Within r2SCAN, aluminum in place of an molybdenum atom in amorphous MoN (averaged over sites) (remark: not checked against measurements; a learned potential made the glass; some hops differ from the host atom's; only 2 sites gave a value; sites were chosen for an easy hop of the host's atom) is found to have a binding energy to a neighbouring Mo vacancy (positive if they attract) of 0.40 eV and an activation energy of the vacancy hop relative to Mo's own (barrier difference less binding) of -1.01 eV. Within RPBE on r²SCAN geometries, iridium in place of an molybdenum atom in amorphous Mo2C (averaged over sites) (remark: not checked against measurements; a learned potential made the glass; some hops differ from the host atom's; sites were chosen for an easy hop of the host's atom) is found to have a binding energy to a neighbouring Mo vacancy (positive if they attract) of 0.20 eV and an activation energy of the vacancy hop relative to Mo's own (barrier difference less binding) of -0.24 eV. Cu on Mo's site in amorphous Mo2C (mean over sites) was studied in PBEsol on r²SCAN geometries (remark: not checked against measurements; a learned potential made the glass; sites were chosen for an easy hop of the host's atom), where its binding energy to a neighbouring Mo vacancy (positive if they attract) equals 0.22 eV. Within r2SCAN, aluminum in place of an molybdenum atom in amorphous Mo2C (averaged over sites) (remark: not checked against measurements; a learned potential made the glass; sites were chosen for an easy hop of the host's atom) is found to have a binding energy to a neighbouring Mo vacancy (positive if they attract) of 0.21 eV, a barrier to hop into a neighbouring Mo vacancy of 0.41 eV and an activation energy of the vacancy hop relative to Mo's own (barrier difference less binding) of -0.93 eV.